Simulation summary

A-type lanthanum oxide, Ge_La-Va_O associate, charge 0, spin 1/2, on the O site with 4 La at a mean 2.39 Å, about Cs symmetry, nucleus: La with 7 O at 2.34 to 2.94 Å, 3.89 Å from the atom with the most spin, mean of 2 alike; r²SCAN on HSE06 geometries (remark: this charge is never the stable one; the isotropic part lacks core polarization); isotropic hyperfine constant a_iso of ¹³⁹La 6.71 MHz; anisotropic ¹³⁹La hyperfine coupling constant b (A∥ = a + 2b) 2.76 MHz